Calculated properties

According to r²SCAN on HSE06 geometries, a vacancy–tungsten defect pair (VO–WHf) in baddeleyite-type HfO2 (charge +1, spin 1/2, on the O site with 4 Hf at a mean 2.20 Å, about C1 symmetry, nucleus: Hf with 7 O at 2.03 to 2.25 Å, 3.34 Å from the atom with the most spin) (remark: hardly checked against measurements for such a metal; the isotropic part lacks core polarization) has an isotropic ¹⁷⁷Hf hyperfine coupling a of 11.1 MHz and an axial ¹⁷⁷Hf hyperfine coupling b (A∥ = a + 2b) of 0.46 MHz.